r2SCAN+rVV10 gives BiO7RuSe (space group P-3) an elastic shear modulus of 24 GPa and a Young's modulus E of 63 GPa. r²SCAN predicts that lanthanum tin oxide (La2Sn2O7) (space group Fd-3m) has an elastic shear modulus of 86 GPa and a Young's modulus E of 220 GPa. r²SCAN gives erbium nickel boride (ErNi4B) (space group P6/mmm) an elastic shear modulus of 86 GPa and a Young's modulus E of 223 GPa. r2SCAN+rVV10 predicts that thallium titanium oxide (Tl4TiO4) (space group I-4) has an elastic shear modulus of 11 GPa and a Young's modulus E of 30 GPa. r2SCAN+rVV10 gives CaMgTe2 (space group R-3m) an elastic shear modulus of 28 GPa and a Young's modulus E of 71 GPa. r2SCAN+rVV10 gives KCuSe (space group Pnma) an elastic shear modulus of 13 GPa and a Young's modulus E of 33 GPa. r2SCAN+U predicts that Ni2Pd5O12 (space group P2/m) has an elastic shear modulus of 47 GPa and a Young's modulus E of 119 GPa. r²SCAN predicts that titanium vanadium carbide (Ti6V7C12) (space group R-3) has an elastic shear modulus of 196 GPa and a Young's modulus E of 473 GPa.